Computed values

gas-phase reaction WH6 → WH5 + H by a collision-limit estimate on r²SCAN-D4//PBE0-D3(BJ) (remark: not checked against measurements) -> log10 of an upper bound on the high-pressure rate constant in s⁻¹ (200 °C) -12.1, log10 of an upper bound on the high-pressure rate constant in s⁻¹ (300 °C) -6.9, log10 of an upper bound on the high-pressure rate constant in s⁻¹ (400 °C) -3.2
reactant complex of the gas-phase abstraction Ir(MeCp)(chd) + NH2 → Ir(cyclo[C(CH2)CHCHCHCH])(chd) + NH3, doublet; chd: 1,3-cyclohexadiene by ωB97X-D3(BJ) -> entropy at 298 K and 1 bar relative to the separated reactants -115.7 J/(mol K), total Hirshfeld charge on the first reactant's atoms 0.02 e, net spin population on the first reactant's atoms 0.01
pristine Ir(111), surface Ir atom (bonded to 9 Ir, and to C of the adsorbate; 0.1 Å above the adsorbate-free surface's top heavy atom; one of 2 alike) beside intact adsorbed CF2, adsorbed at a surface density of 0.98 × 10¹⁴ per cm² by r²SCAN+rVV10 -> shortest bond length Ir-Ir 2.70 Å, longest bond length Ir-Ir 2.79 Å, bond length Ir-C (to the adsorbate) 2.06 Å
α-Al2O3 (R-3c), substitutional Ru impurity at the Al site, total spin moment of 2 μB in the +1 charge state and 1 μB in the 0 charge state by HISS (remark: such values missed their lab check) -> relaxation energy (charge +1, from the geometry of charge 0) 1.07 eV, Huang Rhys factor (charge +1, from the geometry of charge 0) 12, effective phonon energy (charge +1, along the +1/0 configuration coordinate) 81 meV, relaxation energy (charge 0, from the geometry of charge +1) 1.10 eV, Huang Rhys factor (charge 0, from the geometry of charge +1) 12, effective phonon energy (charge 0, along the +1/0 configuration coordinate) 81 meV